According to r²SCAN molecular dynamics, the recoil ejection of MoF from the surface of initially bare Mo(100), then modified (added F: 2.5 per nm²) (kick along the outward normal to the group MoF as a whole with ligands that it shared with its neighbours, which has 9 Mo-Mo and 1 F-Mo bonds to the surface and whose Mo lies 1.67 Å below the highest atom, 0.79 nm² cell at 0 K, one trajectory after a recoil of 7.908 eV) has a magnetic moment within the MoF's atomic spheres (at 167.4 fs) of 3.90 μB and a magnetic moment within the MoF's atomic spheres (at 216.43 fs) of 3.92 μB.